Simulation summary

SiC3O8 (space group C2)
functional: SevenNet-l3i5 (machine-learned potential)
energy of formation: -1.29 eV per atom

intermetallic MnFePdNi (space group P3m1)
functional: MACE-MPA-0 (machine-learned potential)
energy of formation: 0.07 eV per atom

Ca3Os2MnO9 (calcium osmium manganese oxide) (space group Cmcm)
functional: PBE+U
energy of formation: -2.27 eV per atom

SnSi2S6 (space group C2)
functional: MACE-MPA-0+D3(BJ) (machine-learned potential)
energy of formation: -0.58 eV per atom

Ga6Sb5As (space group P3m1)
functional: MACE-MPA-0 (machine-learned potential)
energy of formation: -0.18 eV per atom

PbZnSe2 (space group R-3m)
functional: PET-MAD-S 1.6 (machine-learned potential)
energy of formation: -0.58 eV per atom

BaCd3S4 (barium cadmium sulfide) (space group Pm-3m)
functional: PBEsol
remark: doubtful: it includes the strain energy of another functional's geometry
energy of formation: -0.71 eV per atom

Sn2TiNbO6 (tin titanium niobium oxide) (space group P4/mmm)
functional: MACE-MPA-0 (machine-learned potential)
energy of formation: -2.16 eV per atom